{"compound": "reaction Co(CH2CHCH2)(CO)3* → Co(CH2CHCH2)(CO)2* + CO* on Co/Si-terminated CoSi(100) precovered with 3.8 CO per nm²", "system": "surface cell area 1.56 nm²", "method": "r2SCAN+rVV10//rev-vdW-DF2", "remark": "the same calculation in rev-vdW-DF2 missed its lab check on clean surfaces' barriers; the barrier may be too high, as the path starts above the reactants' lowest state; an earlier saddle may be higher; the slab's lower magnetic state isn't used", "forward activation barrier from the adsorbed reactant [eV]": 0.67, "transition-state energy referenced to the vapor-phase reactant [eV]": -1.88}
{"compound": "reaction CH3CH2CHC* → CH3CHCHC* + H* on Ru/Si-terminated CsCl-type RuSi(110)", "method": "RPBE//rev-vdW-DF2", "forward activation barrier from the adsorbed reactant [eV]": 1.45}
{"compound": "elementary step C2H5* + * → CH3CH* + H* on W(110)", "method": "rev-vdW-DF2", "remark": "this method missed its lab check", "forward activation barrier from the adsorbed reactant [eV]": 0.44}
{"compound": "IrH(PF3)* → IrH* + PF3* reaction on silicon-terminated IrSi(011) (axes b < a < c)", "method": "r2SCAN+rVV10//rev-vdW-DF2", "remark": "the same calculation in rev-vdW-DF2 missed its lab check; a much lower path may exist; only an estimate, as no saddle converged", "forward activation barrier from the adsorbed reactant [eV]": 2.07}